DFT results

ωB97M-V//ωB97X-D3(BJ) run on dissociation of HfF(OH)₃⁺ into HfF(OH)₂ and OH⁺ in the gas phase (remark: not checked against measurements) finished: dissociation energy D_0 = 7.75 eV
ωB97M-V//ωB97X-D3(BJ) run on the gas-phase dissociation AlCl(NEt2)⁻ → AlCl⁻ + NEt2 (remark: not checked against measurements) finished: dissociation energy D_0 = 3.51 eV
ωB97M-V//ωB97X-D3(BJ) run on SeOCl + Cl⁺ dissociation channel of isolated SeOCl₂⁺ (remark: not checked against measurements) finished: dissociation energy D_0 = 4.40 eV
ωB97M-V//ωB97X-D3(BJ) run on gas-phase dissociation HfCpH3⁺ (rearranged) → HfH3⁺ + Cp (remark: not checked against measurements) finished: dissociation energy D_0 = 4.32 eV
ωB97M-V//ωB97X-D3(BJ) run on gas-phase dissociation SnMe2(NMe2)⁺ → SnMe2 + NMe2⁺ (remark: not checked against measurements; a ground state's spin is unsure; the ion is taken intact, though it has a lower isomer) finished: dissociation energy D_0 = 4.35 eV
ωB97M-V//ωB97X-D3(BJ) run on breakup of the free As(SiH₃)₃⁻ ion into separated As(SiH₃)₂ and SiH₃⁻ fragments (remark: not checked against measurements) finished: dissociation energy D_0 = 1.44 eV
ωB97M-V//ωB97X-D3(BJ) run on the gas-phase dissociation InOCl⁺ → InO⁺ (as loosely held pieces) + Cl (remark: not checked against measurements) finished: dissociation energy D_0 = 2.71 eV
ωB97M-V//ωB97X-D3(BJ) run on gas-phase fragmentation of the SiF₂(OSiH₃)⁻ anion to SiF(OSiH₃)⁻ and atomic fluorine (remark: not checked against measurements) finished: dissociation energy D_0 = 6.59 eV
ωB97M-V//ωB97X-D3(BJ) run on the gas-phase dissociation GaH2Br⁻ → GaHBr⁻ + H (remark: not checked against measurements) finished: dissociation energy D_0 = 1.98 eV
ωB97M-V//ωB97X-D3(BJ) run on unimolecular decomposition of the free RhBr₄ cation to Br + RhBr₃⁺ (remark: not checked against measurements; a ground state's spin is unsure) finished: dissociation energy D_0 = 1.74 eV
ωB97M-V//ωB97X-D3(BJ) run on breakup of the free Co(SiH₃)(CO)⁻ ion into separated Co(CO) and SiH₃⁻ fragments (remark: not checked against measurements; unsure, as CCSD(T) disagrees; spin-contaminated) finished: dissociation energy D_0 = 2.73 eV
ωB97M-V//ωB97X-D3(BJ) run on gas-phase dissociation GeMe2I⁻ → GeMeI + CH3⁻ (remark: not checked against measurements) finished: dissociation energy D_0 = 3.93 eV
ωB97M-V//ωB97X-D3(BJ) run on SeOCl⁻(g) → SeO(g) + Cl⁻(g) (remark: not checked against measurements; a ground state's spin is unsure) finished: dissociation energy D_0 = 0.83 eV
ωB97M-V//ωB97X-D3(BJ) run on cleavage of an isolated Ir(NH₃)⁺ ion into NH₃⁺ and a neutral iridium atom (remark: not checked against measurements) finished: dissociation energy D_0 = 4.38 eV
ωB97M-V//ωB97X-D3(BJ) run on the gas-phase dissociation TaCl5(py)⁺ → TaCl5 + pyridine⁺, py: pyridine (remark: not checked against measurements) finished: dissociation energy D_0 = 0.96 eV
ωB97M-V//ωB97X-D3(BJ) run on gas-phase unimolecular decomposition of the PH(NH₂) cation to the PH cation and neutral NH₂ (remark: not checked against measurements) finished: dissociation energy D_0 = 6.07 eV